- AlN, Y-vacancy pair (YAl–VAl), charge 0, spin 3/2, about Cs symmetry, nucleus: N with 2 Al at 1.82 Å and 1 Y at 2.16 Å, 3.29 Å from the atom with the most spin: HSE06 isotropic part of the nitrogen-14 hyperfine tensor 7.93 MHz, ¹⁴N dipolar HFCC A_dip (A∥ = A_iso + 2A_dip) 11.6 MHz, CQ(¹⁴N) 6.22 MHz, ηQ 0.37, spin density integrated over the atom's Voronoi cell 0.787 electrons, s contribution to the site's PAW-sphere spin magnetisation 0.018 electrons